DFT results

PrBS3 (Pna2_1, no. 33) / r2SCAN / rms displacement along one axis at 0 K (Pr) 0.037 Å / rms displacement along one axis at 0 K (B) 0.061 Å / rms displacement along one axis at 0 K (S) 0.054 Å